First-principles data

Formula & Space group & Functional & Energy of mixing ΔE_mix (reference states: Ga3AlNP3 and In3AlNP3, both in space group R3m) [meV atom⁻¹] \\
\hline
Al2Ga5InN2P6 & Cm & r2SCAN meta-GGA & 28.22 \\